## Co2Ag2Al3 (Cm)
PBE results
smallest first-neighbour distance of silver: 2.606 Å
maximum first-shell Ag–neighbour separation r<sub>max</sub>: 3.337 Å

## Co<sub>2</sub>Ag<sub>3</sub>Cu (#10)
PBEsol results
smallest first-neighbour distance of silver: 2.628 Å
maximum first-shell Ag–neighbour separation r<sub>max</sub>: 2.822 Å

## Hf<sub>4</sub>AuAgAl<sub>6</sub> (#12)
PBEsol results
smallest first-neighbour distance of silver: 2.602 Å
maximum first-shell Ag–neighbour separation r<sub>max</sub>: 2.608 Å

## K4AgAuSbAs (Cm)
PBEsol results
smallest first-neighbour distance of silver: 2.524 Å
maximum first-shell Ag–neighbour separation r<sub>max</sub>: 2.666 Å

## Ag<sub>2</sub>Al<sub>2</sub>SeS<sub>3</sub> (#5)
PBEsol results
smallest first-neighbour distance of silver: 2.500 Å
maximum first-shell Ag–neighbour separation r<sub>max</sub>: 2.627 Å